Computed values

| formula | system | experimental value | method | result |
|---|---|---|---|---|
| chalcopyrite cadmium silicon arsenide | In incorporated on the Cd sublattice, sublattice concentration 1/8 | - | PET-MAD-S 1.6 (machine-learned potential) | substitution energy 0.2 eV |
| stishovite (silica) | (100) facet, d_slab = 10.6 Å | SiO2 (amorphous): ionisation energy = 9.4 eV | GGA-PBE | E_vac − E_VBM 8.6 eV |